DFT results

PuK2Cl6 (C2/m, No. 12) by v2-sregTM -> magnetic moment 0.45 μB per atom
GeSn3S7Te (P3m1, No. 156), on the lattice of HfSn3S7Te by DFT-HSE06 -> calculated band gap 0.00 eV
zircon-type YbAsO4, +3% uniaxial strain along [001], other dimensions held by MS2 (remark: doubtful) -> hole effective mass (harmonic mean over directions) 2.730 m0
cation-ordered orthorhombic TiZnN2 by DFT-PBEsol -> hole effective mass (harmonic mean over directions) 1.412 m0